[PET-OMat-S (machine-learned potential)] Sr2AuAl (R3m): G_VRH = 8.68 GPa, modulus of elasticity (Hill average) = 22.62 GPa, single-crystal elastic constant C11 = 44.42 GPa, single-crystal elastic constant C12 = 21.43 GPa, single-crystal elastic constant C13 = 10.74 GPa, single-crystal elastic constant C33 = 19.06 GPa
[MACE-MPA-0 (machine-learned potential)] NaLiBe2P2 (P-3m1): G_VRH = 39.94 GPa, modulus of elasticity (Hill average) = 97.93 GPa, single-crystal elastic constant C11 = 188.9 GPa, single-crystal elastic constant C12 = 48.24 GPa, single-crystal elastic constant C13 = 23.56 GPa, single-crystal elastic constant C33 = 59.12 GPa
[vdW-DF3-opt2] Al2NP (P-4m2): G_VRH = 64.11 GPa, modulus of elasticity (Hill average) = 164.0 GPa, single-crystal elastic constant C11 = 232.0 GPa, single-crystal elastic constant C12 = 65.53 GPa, single-crystal elastic constant C13 = 97.69 GPa
[PBEsol] KHg2BSe2S2 (Pmn21): G_VRH = 11.51 GPa, modulus of elasticity (Hill average) = 31.55 GPa, Poisson's ratio (Hill) = 0.370, speed of sound (longitudinal, polycrystalline) = 3.051 km/s, aggregate shear-wave velocity V_S = 1.386 km/s, Debye temperature from elastic constants = 162.8 K
[PET-MAD-S 1.6 (machine-learned potential)] TiVAl2 (I4/mmm): G_VRH = 58.20 GPa, modulus of elasticity (Hill average) = 150.5 GPa, single-crystal elastic constant C11 = 146.6 GPa, single-crystal elastic constant C12 = 125.9 GPa, single-crystal elastic constant C13 = 81.22 GPa, single-crystal elastic constant C33 = 224.9 GPa
[PET-OMAD-S (machine-learned potential)] LaAuGa2 (R-3m): G_VRH = 28.08 GPa, modulus of elasticity (Hill average) = 75.08 GPa, single-crystal elastic constant C11 = 144.4 GPa, single-crystal elastic constant C12 = 61.52 GPa, single-crystal elastic constant C13 = 61.55 GPa, single-crystal elastic constant C33 = 75.68 GPa
[AM05] WAs2 (P63/mmc): G_VRH = 52.26 GPa, modulus of elasticity (Hill average) = 136.8 GPa, single-crystal elastic constant C11 = 153.2 GPa, single-crystal elastic constant C12 = 77.26 GPa, single-crystal elastic constant C13 = 92.27 GPa, single-crystal elastic constant C33 = 301.5 GPa
[PET-OMAD-S (machine-learned potential)] Na8Se3S (Pm-3m): G_VRH = 14.77 GPa, modulus of elasticity (Hill average) = 37.32 GPa, maximum phonon frequency at Γ (simulation cell) = 223.8 cm⁻¹, formation energy referenced to the Fm-3m phases of Na2S and Na2Se = 2.740 meV per atom, Poisson's ratio (Hill) = 0.264, speed of sound (longitudinal, polycrystalline) = 4.303 km/s
[PET-OMAD-S+D3(BJ) (machine-learned potential)] Sc2InYN4 (Cmmm): G_VRH = 123.2 GPa, modulus of elasticity (Hill average) = 305.0 GPa, Poisson's ratio (Hill) = 0.238, speed of sound (longitudinal, polycrystalline) = 7.705 km/s, aggregate shear-wave velocity V_S = 4.519 km/s, Debye temperature from elastic constants = 650.9 K
[LDA] In3AlAs3Sb (Pm): G_VRH = 28.16 GPa, modulus of elasticity (Hill average) = 72.71 GPa, Poisson's ratio (Hill) = 0.291, empirically predicted hardness H_V = 4.252 GPa, speed of sound (longitudinal, polycrystalline) = 4.215 km/s, aggregate shear-wave velocity V_S = 2.288 km/s
[AM05] K2CaCdSb2 (P-4m2): G_VRH = 12.60 GPa, modulus of elasticity (Hill average) = 31.55 GPa, single-crystal elastic constant C11 = 46.02 GPa, single-crystal elastic constant C12 = 9.15 GPa, single-crystal elastic constant C13 = 12.31 GPa
[PET-OMat-S (machine-learned potential)] Ca4NSbTe (Cmcm): G_VRH = 30.73 GPa, modulus of elasticity (Hill average) = 75.22 GPa, Poisson's ratio (Hill) = 0.224, speed of sound (longitudinal, polycrystalline) = 4.765 km/s, aggregate shear-wave velocity V_S = 2.843 km/s, Debye temperature from elastic constants = 314.5 K
[MACE-MPA-0 (machine-learned potential)] InGa2AlO6 (R-3): G_VRH = 82.56 GPa, modulus of elasticity (Hill average) = 211.2 GPa, single-crystal elastic constant C11 = 346.8 GPa, single-crystal elastic constant C12 = 144.5 GPa, single-crystal elastic constant C13 = 65.42 GPa, single-crystal elastic constant C33 = 239.9 GPa
[PET-OMAD-S+D3(BJ) (machine-learned potential)] Cd2HgZn2S5 (R3m): G_VRH = 20.32 GPa, modulus of elasticity (Hill average) = 55.52 GPa, single-crystal elastic constant C11 = 92.93 GPa, single-crystal elastic constant C12 = 55.50 GPa, single-crystal elastic constant C13 = 50.55 GPa, single-crystal elastic constant C33 = 126.8 GPa
[SevenNet-0 (machine-learned potential)] GaPO2S2 (P1): G_VRH = 14.39 GPa, modulus of elasticity (Hill average) = 35.83 GPa, Poisson's ratio (Hill) = 0.245, speed of sound (longitudinal, polycrystalline) = 3.961 km/s, aggregate shear-wave velocity V_S = 2.302 km/s, Debye temperature from elastic constants = 279.9 K
[PET-OMAD-S (machine-learned potential)] Pb2SiS4 (Ama2): G_VRH = 14.08 GPa, modulus of elasticity (Hill average) = 37.25 GPa, Poisson's ratio (Hill) = 0.323, speed of sound (longitudinal, polycrystalline) = 3.080 km/s, aggregate shear-wave velocity V_S = 1.576 km/s, Debye temperature from elastic constants = 182.6 K
[PET-MAD-S 1.6 (machine-learned potential)] Na4ZnAs2 (R-3m): G_VRH = 8.78 GPa, modulus of elasticity (Hill average) = 23.41 GPa, single-crystal elastic constant C11 = 45.75 GPa, single-crystal elastic constant C12 = 10.03 GPa, single-crystal elastic constant C13 = 9.88 GPa, single-crystal elastic constant C33 = 61.49 GPa
[PBEsol] Al4NAs2P (I-4): G_VRH = 50.28 GPa, modulus of elasticity (Hill average) = 128.7 GPa, single-crystal elastic constant C11 = 143.3 GPa, single-crystal elastic constant C12 = 74.59 GPa, single-crystal elastic constant C13 = 76.24 GPa
[PBEsol] CaIn2TiO6 (R3): G_VRH = 59.31 GPa, modulus of elasticity (Hill average) = 158.0 GPa, single-crystal elastic constant C11 = 265.8 GPa, single-crystal elastic constant C12 = 142.9 GPa, single-crystal elastic constant C13 = 101.4 GPa
[MACE-MPA-0 (machine-learned potential)] Ti3ZnAl2 (P4/mmm): G_VRH = 66.24 GPa, modulus of elasticity (Hill average) = 168.5 GPa, single-crystal elastic constant C11 = 205.4 GPa, single-crystal elastic constant C12 = 64.74 GPa, single-crystal elastic constant C13 = 101.4 GPa, single-crystal elastic constant C33 = 162.2 GPa
[PET-OMAD-S (machine-learned potential)] ZrAuAl2 (P4/mmm): G_VRH = 60.53 GPa, modulus of elasticity (Hill average) = 155.2 GPa, single-crystal elastic constant C11 = 182.8 GPa, single-crystal elastic constant C12 = 97.49 GPa, single-crystal elastic constant C13 = 84.71 GPa, single-crystal elastic constant C33 = 171.8 GPa
[PBEsol] CdZrO3 (Pnma): G_VRH = 72.67 GPa, modulus of elasticity (Hill average) = 191.9 GPa, Poisson's ratio (Hill) = 0.321, speed of sound (longitudinal, polycrystalline) = 6.410 km/s, aggregate shear-wave velocity V_S = 3.294 km/s
[PBEsol] Ba4SnSiSe8 (Pm): G_VRH = 12.33 GPa, modulus of elasticity (Hill average) = 32.40 GPa, Poisson's ratio (Hill) = 0.314, speed of sound (longitudinal, polycrystalline) = 2.971 km/s, aggregate shear-wave velocity V_S = 1.548 km/s
[PBEsol] InAlAsBi (P2221): G_VRH = 22.75 GPa, modulus of elasticity (Hill average) = 59.07 GPa, Poisson's ratio (Hill) = 0.298, speed of sound (longitudinal, polycrystalline) = 3.650 km/s, aggregate shear-wave velocity V_S = 1.958 km/s, Debye temperature from elastic constants = 210.0 K
[PET-MAD-S 1.6 (machine-learned potential)] Ru3PdAl4 (Pmmm): G_VRH = 111.8 GPa, modulus of elasticity (Hill average) = 281.4 GPa, Poisson's ratio (Hill) = 0.259, speed of sound (longitudinal, polycrystalline) = 6.548 km/s, aggregate shear-wave velocity V_S = 3.735 km/s, Debye temperature from elastic constants = 520.2 K
[PET-MAD-S 1.6 (machine-learned potential)] ZnSiN2 (P3m1): G_VRH = 104.8 GPa, modulus of elasticity (Hill average) = 264.4 GPa, single-crystal elastic constant C11 = 337.5 GPa, single-crystal elastic constant C12 = 122.7 GPa, single-crystal elastic constant C13 = 84.10 GPa, single-crystal elastic constant C33 = 408.9 GPa
[EAM (force field)] MgZrNi4 (F-43m): G_VRH = 57.67 GPa, modulus of elasticity (Hill average) = 152.6 GPa, single-crystal elastic constant C11 = 201.8 GPa, single-crystal elastic constant C12 = 115.2 GPa, single-crystal elastic constant C44 = 69.82 GPa, Poisson's ratio (Hill) = 0.323
[MACE-MPA-0 (machine-learned potential)] CoRh3Fe2Ga2 (Fmmm): G_VRH = 75.47 GPa, modulus of elasticity (Hill average) = 202.4 GPa, maximum phonon frequency at Γ (simulation cell) = 265.2 cm⁻¹, formation energy referenced to the P4/mmm phases of Co2FeGa and Rh2FeGa = 22.66 meV per atom, Poisson's ratio (Hill) = 0.341, speed of sound (longitudinal, polycrystalline) = 5.723 km/s
[MACE-MPA-0+D3(BJ) (machine-learned potential)] MgHgZn2Se4 (P3m1): G_VRH = 16.46 GPa, modulus of elasticity (Hill average) = 44.83 GPa, single-crystal elastic constant C11 = 76.35 GPa, single-crystal elastic constant C12 = 45.41 GPa, single-crystal elastic constant C13 = 36.60 GPa, single-crystal elastic constant C33 = 95.92 GPa
[PET-OMAD-S (machine-learned potential)] B2CS (I-42d): G_VRH = 216.6 GPa, modulus of elasticity (Hill average) = 486.0 GPa, single-crystal elastic constant C11 = 457.4 GPa, single-crystal elastic constant C12 = 79.40 GPa, single-crystal elastic constant C13 = 90.96 GPa, single-crystal elastic constant C33 = 491.3 GPa
[PBEsol] GaAl3N2P2 (P3m1): G_VRH = 51.83 GPa, modulus of elasticity (Hill average) = 135.1 GPa, single-crystal elastic constant C11 = 179.5 GPa, single-crystal elastic constant C12 = 71.49 GPa, single-crystal elastic constant C13 = 74.56 GPa, single-crystal elastic constant C33 = 235.9 GPa
[PET-MAD-S 1.6 (machine-learned potential)] Ta3Pd2 (I4/mmm): G_VRH = 48.06 GPa, modulus of elasticity (Hill average) = 132.2 GPa, single-crystal elastic constant C11 = 203.7 GPa, single-crystal elastic constant C12 = 189.5 GPa, single-crystal elastic constant C13 = 143.3 GPa, single-crystal elastic constant C33 = 237.3 GPa